Computed values

compound & space group & theory & me* [m_0] \\
\hline
SnBr2I2 & #15 & r2SCAN+D3(BJ) & 0.93 \\